DFT results

| formula | symmetry | theory | remark | energy relative to the rock-salt phase [meV/atom] |
|---|---|---|---|---|
| rhombohedral GeTe | - | rev-vdW-DF2 | - | -16.78 |
| h-MgO | P63/mmc, #194 | PET-MAD-S 1.6+D3(BJ) (machine-learned potential) | - | 82.52 |
| TlI-type AgCl | - | MACE-MPA-0+D3(BJ) (machine-learned potential) | - | 22.15 |
| hexagonal ScN | P-6m2, #187 | DFT-LDA | - | 537.0 |
| GeSe | P63mc | SCAN | doubtful: it includes the strain energy of another functional's geometry | 130.6 |